Computed values

Within DFT-PBEsol, CeB2C2 [No. 127] is found to have a Wulff-averaged surface energy of 1.74 J m⁻², an area fraction of the dominant facet family in the Wulff shape of 58 %, a Wulff shape flatness of 1.28, an elongation of the equilibrium crystal shape of 1 and an E_f of a 5 nm nanoparticle of -0.287 eV/atom.

Within DFT-PBEsol, Ba2Sr6Ni [No. 225] is found to have a Wulff-averaged surface energy of 0.364 J m⁻², a Wulff shape flatness of 1, an elongation of the equilibrium crystal shape of 1, an equilibrium morphology sphericity of 0.93 and an E_f of a 5 nm nanoparticle of 0.130 eV/atom.

Within DFT-PBEsol, Sc3AlN2 [No. 194] is found to have a Wulff-averaged surface energy of 1.63 J m⁻², an area fraction of the dominant facet family in the Wulff shape of 50 %, a Wulff shape flatness of 1, an elongation of the equilibrium crystal shape of 1.27, an equilibrium morphology sphericity of 0.93 and an E_f of a 5 nm nanoparticle of -1.336 eV/atom.

Within r2SCAN+rVV10, Ta2Nb5 [No. 139] is found to have a Wulff-averaged surface energy of 2.69 J m⁻², a Wulff shape flatness of 1, an elongation of the equilibrium crystal shape of 1.01, an equilibrium morphology sphericity of 0.96 and an E_f of a 5 nm nanoparticle of 0.374 eV/atom.

Within r2SCAN+rVV10, Mg2CdZn2Se5 [No. 119] is found to have a Wulff-averaged surface energy of 0.56 J m⁻², an area fraction of the dominant facet family in the Wulff shape of 63 %, a Wulff shape flatness of 1.04, an elongation of the equilibrium crystal shape of 1, an equilibrium morphology sphericity of 0.913 and an E_f of a 5 nm nanoparticle of -0.927 eV/atom.

CuRuO4 [No. 65] was studied in DFT-r2SCAN (remark: with most of the surface rearranged), where its Wulff-averaged surface energy equals 0.68 J m⁻², its area fraction of the dominant facet family in the Wulff shape equals 66.9 %, its Wulff shape flatness equals 1.27, its elongation of the equilibrium crystal shape equals 1.09, its equilibrium morphology sphericity equals 0.88 and its E_f of a 5 nm nanoparticle equals -0.800 eV/atom.

Within DFT-PBEsol, K2NiF4-type Sr2RuO4 is found to have a Wulff-averaged surface energy of 0.979 J m⁻², an area fraction of the dominant facet family in the Wulff shape of 53 %, a Wulff shape flatness of 1.32, an elongation of the equilibrium crystal shape of 1, an equilibrium morphology sphericity of 0.88 and an E_f of a 5 nm nanoparticle of -2.083 eV/atom.

Within DFT-r2SCAN, BaUO4 [No. 57] is found to have a Wulff-averaged surface energy of 0.81 J m⁻², an area fraction of the dominant facet family in the Wulff shape of 40 %, a Wulff shape flatness of 1.05, an elongation of the equilibrium crystal shape of 1.14, an equilibrium morphology sphericity of 0.91 and an E_f of a 5 nm nanoparticle of -3.336 eV/atom.